crystal	symmetry	method	result
Ca2 P3 Pd7 Zn1	I$\bar{4}$m2	r2SCAN meta-GGA	mean atoms-in-molecules (AIM) basin volume for Ca 12.8 Å^3; mean atoms-in-molecules (AIM) basin volume for Pd 18.3 Å^3; mean atoms-in-molecules (AIM) basin volume for Zn 12.0 Å^3; mean atoms-in-molecules (AIM) basin volume for P 17.2 Å^3
Al2 Ga1 Te3	C2/m	r2SCAN+rVV10	elastic stiffness constant C$_{46}$ 7.9 GPa
KZrPS5	C2/m	r2SCAN+rVV10	VB1–VB2 splitting 0.02 eV
C$_{16}$H$_{20}$Cl$_2$N$_4$O$_4$	C2	r2SCAN+rVV10	mean Bader effective charge Q$_B$ of C 0.32 e; mean Bader effective charge Q$_B$ of H 0.33 e; mean Bader effective charge Q$_B$ of O -1.20 e; mean Bader effective charge Q$_B$ of N -1.36 e; mean Bader effective charge Q$_B$ of Cl -0.75 e
K2S3O6	Pnma	r2SCAN + SOC	spin-splitting energy ΔE (VB) 0.00 meV; k-linear spin-splitting coefficient of the valence band 0.00 eV Å; CB spin splitting 0.00 meV; conduction-band spin-splitting coefficient α 0.00 eV Å
Ca1 La1 Ni1 Zn1	Amm2	r2SCAN meta-GGA	reflectance at a wavelength of 450 nm 54 %; reflectance at a wavelength of 550 nm 58 %; reflectance at a wavelength of 633 nm 60 %; reflectance at a wavelength of 650 nm 59 %
Cl6 In1 Rb2 Tl3	C2/m	HSE06 hybrid DFT	calculated band gap 3.19 eV
Al7 S12 Tl3	P2$_1$	r2SCAN shifted to the HSE06 gap	refractive index at 589 nm in a direction 6° from the a axis 2.28; refractive index n$_b$ at 589 nm 2.29; n(589 nm) nearly ⊥ ab 2.32
Al4 Ga2 Zn5	C2/m	r2SCAN meta-GGA	Zn 3d orbital occupancy per atom 10; occupied Zn 3d band center relative to the Fermi level -7.78 eV; Ga 4s orbital occupancy per atom 1.3; occupied Ga 4s band center relative to the Fermi level -5.67 eV; Ga 4p orbital occupancy per atom 2.3; occupied Ga 4p band center relative to the Fermi level -3.81 eV
Au3 Ga5 Y2	Cmc2$_1$	r2SCAN meta-GGA	Y 4d orbital occupancy per atom 2.2; occupied Y 4d band center relative to the Fermi level -2.84 eV; Au 5d orbital occupancy per atom 9.5; occupied Au 5d band center relative to the Fermi level -5.57 eV; Ga 4s orbital occupancy per atom 1.2; occupied Ga 4s band center relative to the Fermi level -6.63 eV
Ge1 La2 Pd6	R$\bar{3}$m	r2SCAN meta-GGA	V/N 19.1 Å³ per atom
MgZn2TeO6	C2/c	r2SCAN meta-GGA	effective hole mass along a direction tilted 19° from the normal to the b–c plane 1.9 m0; hole effective mass at 19 degrees from the crystallographic c direction 6.5 m0; effective mass of holes in the b direction 16 m0
Mg1 Sr2 Zn2	P4/mbm	r2SCAN meta-GGA	mean Bader effective charge Q$_B$ of Sr 1.26 e; mean Bader effective charge Q$_B$ of Mg 0.10 e; mean Bader effective charge Q$_B$ of Zn -1.32 e
Ga1 Pt1 S1	P2$_1$	r2SCAN meta-GGA	calculated band gap 0.36 eV
Li1 Na3 Pu2 S6	C2/m	r2SCAN meta-GGA	n-type DOS effective mass 11 m0; effective density of states for electrons at T = 300 K 8.8e+20 cm⁻³; energy offset of the next same-spin conduction band 0.00 eV; spin splitting between the conduction band edges 1.32 eV; m$_h$* 1.5 m0; hole density-of-states effective mass 1.5 m0
Zn3NF3	Pm-3m	HSE06 hybrid DFT	calculated min. direct gap 4.49 eV; calculated band gap including spin-orbit coupling 2.92 eV
cubic Laves phase LuCo$_2$	-	r2SCAN meta-GGA	reflectance at a wavelength of 450 nm 58 %; reflectance at a wavelength of 550 nm 60 %; reflectance at a wavelength of 633 nm 57 %; reflectance at a wavelength of 650 nm 57 %
Ge3 Nd1 Ni1	Cmmm	r2SCAN meta-GGA	average interband ε₂ between 800 and 2500 nm 26
C12H14Cu3N16O6	P-1	r2SCAN+rVV10	hull distance 316 meV/atom; cohesive energy 4.66 eV atom⁻¹; density ρ 2.10 g/cc
Br1 Ir1 Se1	P3m1	HSE06 hybrid DFT	calculated band gap 2.19 eV
Ag2 Al3 Zn2	C2/m	r2SCAN meta-GGA	λ$_{dip}$ (reflectance) 700 nm; reflectance at the local minimum of the reflection spectrum 73 %
Al1 Ni1 Th1	P$\bar{6}$2m	r2SCAN meta-GGA	bulk modulus B 109 GPa
CaMg2Ga2	C2/m	r2SCAN meta-GGA	(ρλ)_max (worst transport axis) 17.4 ×10⁻¹⁶ Ω m²
orthorhombic C4H7AgN2O3	C222_1, No. 20	r2SCAN+rVV10	mean Bader effective charge Q$_B$ of Ag 0.58 e; mean Bader effective charge Q$_B$ of C 0.90 e; mean Bader effective charge Q$_B$ of O -1.26 e; mean Bader effective charge Q$_B$ of N -1.23 e; mean Bader effective charge Q$_B$ of H 0.29 e
Co3 Mn2 V1	Cmmm	r2SCAN meta-GGA	N(E$_F$) 0.38 per eV per atom
ordered Sr$_{0.5}$Ca$_{0.5}$Ga$_2$	Immm	r2SCAN meta-GGA	imaginary dielectric function ε$_2$ (interband only) at 3 eV 14; imaginary dielectric function ε$_2$ (interband only) at 5 eV 6.9
Rh1 Ru2 Zr4	R$\bar{3}$m	r2SCAN meta-GGA	mean atoms-in-molecules (AIM) basin volume for Zr 15.1 Å^3; mean atoms-in-molecules (AIM) basin volume for Ru 26.8 Å^3; mean atoms-in-molecules (AIM) basin volume for Rh 21.1 Å^3
CoPdSb	P4/nmm	r2SCAN meta-GGA	calculated band gap 0.00 eV
Ge1 La1 Mg2 N1	Cmcm	r2SCAN meta-GGA	reflectance at a wavelength of 450 nm 42 %; reflectance at a wavelength of 550 nm 45 %; reflectance at a wavelength of 633 nm 44 %; reflectance at a wavelength of 650 nm 43 %
Sr3PdGe3	C2/m	r2SCAN meta-GGA	(ρλ)_max (worst transport axis) 116 ×10⁻¹⁶ Ω m²
As1 Cu2 La1 N1	Cmcm	r2SCAN meta-GGA	imaginary dielectric function ε$_2$ (interband only) at 0.5 eV 32; imaginary dielectric function ε$_2$ (interband only) at 0.75 eV 20; imaginary dielectric function ε$_2$ (interband only) at 1 eV 15; imaginary dielectric function ε$_2$ (interband only) at 1.25 eV 8.2; imaginary dielectric function ε$_2$ (interband only) at 1.5 eV 5.3; imaginary dielectric function ε$_2$ (interband only) at 2 eV 9.4
C$_{16}$H$_{20}$Cu$_2$MgN$_2$O$_{22}$	P$\bar{1}$	r2SCAN+rVV10	heat of formation -0.79 eV atom⁻¹